Computed values

AlHF2(ads) → AlF2(ads) + H(ads) on the Mo(110) surface | harmonic transition-state theory on optB88-vdW//rev-vdW-DF2 (remark: the same calculation in rev-vdW-DF2 missed its lab check on barriers; a bond is so stretched that an adsorbate may be little more than its pieces) | log10 k_fwd (s⁻¹) at 200 °C: 12.9 | log10 k_fwd (s⁻¹) at 300 °C: 13.0 | log10 k_fwd (s⁻¹) at 400 °C: 13.0